Simulation summary

GaAl7N8 (space group Cm) by r²SCAN (remark: signs depend on the cell's orientation) → ionic part of the EO coefficient r11 -1.52 pm/V, ionic part of the EO coefficient r21 0.76 pm/V, ionic part of the EO coefficient r31 0.76 pm/V, ionic part of the EO coefficient r53 0.51 pm/V, ionic part of the EO coefficient r62 0.50 pm/V, ionic part of the EO coefficient r23 -0.01 pm/V